DFT results

Crystal & Space group & Method & Remark & Result \\
\hline
Rh5SnAs & P4/mmm & r2SCAN & - & wavelength of the reflectance dip 740 nm; reflectivity at the dip wavelength 57 % \\
AgAuBr$_{4}$ & C2/c, no. 15 & r2SCAN+rVV10 & - & mean Bader atomic volume of silver 20.5 Å^3; mean Bader atomic volume of gold 20.8 Å^3; mean Bader atomic volume of bromine 31.2 Å^3 \\
AuSb$_{2}$Se & Pmmm, no. 47 & r2SCAN & - & Bader partial charge averaged over Au sites -0.54 e; Bader partial charge averaged over Sb sites 0.60 e; Bader partial charge averaged over Se sites -0.66 e \\
K$_{3}$CePr$_{2}$Se$_{6}$ & C2/m, no. 12 & r2SCAN+rVV10 & 4f levels left out & hull distance 0.0 meV/atom; density 4.52 g/cm^3; total magnetization excluding the 4f moments of praseodymium 1 μB per formula unit \\
C$_{9}$H$_{8}$O$_{4}$S & P$\bar{1}$, no. 2 & r2SCAN+rVV10 & - & K$_{0}$ 16 GPa \\
Na$_{2}$Cu$_{2}$MnS$_{4}$ & C2/m, no. 12 & r2SCAN & - & total magnetic moment per atom 0.00 μB per atom \\
Sr2CuO2I2 & I4/mmm & r2SCAN+rVV10 & - & DOS effective mass m$_{d}$* of the conduction band 2.1 m_0; effective conduction band density of states (300 K) 7.8e+19 cm⁻³; splitting between the lowest CB and the next like-spin CB 3.66 eV; hole mass 0.67 m_0; m$_{h}$* (DOS) 2.3 m_0; effective valence band density of states (300 K) 8.6e+19 cm⁻³ \\
NiRu$_{2}$Ir$_{6}$ & C2/m, no. 12 & r2SCAN & - & magnitude of the Ru quadrupole coupling constant 21.4 MHz; highest NQR transition frequency for Ru 6.41 MHz \\
LaRuIn$_{5}$ & P4/mmm, no. 123 & r2SCAN & - & 11 component of the elastic stiffness tensor in Voigt notation 135 GPa; 12 component of the elastic stiffness tensor in Voigt notation 38.0 GPa; 13 component of the elastic stiffness tensor in Voigt notation 48.7 GPa; 33 component of the elastic stiffness tensor in Voigt notation 123 GPa; 44 component of the elastic stiffness tensor in Voigt notation 45.7 GPa; 66 component of the elastic stiffness tensor in Voigt notation 40.6 GPa \\
CsAg$_{4}$Mn$_{3}$Cl$_{12}$ & R32, no. 155 & r2SCAN+U+rVV10 & - & mean Bader atomic volume of cesium 41.2 Å^3; mean Bader atomic volume of silver 23.9 Å^3; mean Bader atomic volume of manganese 10.7 Å^3; mean Bader atomic volume of chlorine 29.3 Å^3 \\
Li$_{2}$GdIO$_{6}$ & R$\bar{3}$, no. 148 & r2SCAN & - & total magnetic moment per atom 0.70 μB per atom \\
Ti$_{3}$Ni$_{7}$As$_{4}$ & C2/m, no. 12 & r2SCAN & - & titanium 3d density of states at the Fermi energy per eV per titanium atom 0.96; nickel 3d density of states at the Fermi energy per eV per nickel atom 0.55; arsenic 4s density of states at the Fermi energy per eV per arsenic atom 0.020; arsenic 4p density of states at the Fermi energy per eV per arsenic atom 0.17 \\